First-principles data

Formula; System; Functional; Remark; Result
diffusion of tungsten in bulk molybdenum; -; PBEsol; the same calculation in r2SCAN missed its lab check; E_m(W_Mo–V_Mo) 1.50 eV
W diffusion along the coincidence interface of Mo(110) with Si-terminated 3C-SiC(111); coincidence-site match of 6:5 surface cells, θ = 19.5°, SiC strain 2.3%, 0.2%; PBEsol; "the same calculation in r2SCAN missed its lab check; an idealized interface; may depend on the cell's width"; "migration energy of the W–vacancy pair on Mo sites along [-111] 2.25 eV; migration energy of the W–vacancy pair on Mo sites along [1-12] 2.25 eV; W interstitial(cy) migration barrier along [-111] 1.37 eV; W interstitial(cy) migration barrier along [1-12] 2.07 eV"